Q: What does transition-state theory on r2SCAN+rVV10 give for the reaction Mo(CO)6 → Mo(CO)5* + CO (neutral ligand's displacement) on α-cristobalite SiO2(101) with 4.9 single silanols per nm² (1.63 nm² cell) (remark: not checked against measurements)?
A: The log10[k(300 °C)/s⁻¹], starting from the adsorbed state is 1.3 and the log10[k(400 °C)/s⁻¹], starting from the adsorbed state is 3.0.